When a free-standing (001) film of 2 cation layers cut from polar orthorhombic (Pca21) Hf0.5Zr0.5O2 (polar axis c, Hf and Zr in alternate planes, with 2 H2O taken up on each face per 26 Å² cell) is calculated with r2SCAN+rVV10 (remark: not checked against measurements; it may have no barrier to the lower form; only metastable), the mean cation Bader charge in cation layer 1 (counted from the polarization's positive face) is 2.68 e and the mean cation Bader charge in cation layer 2 (counted from the polarization's positive face) is 2.71 e.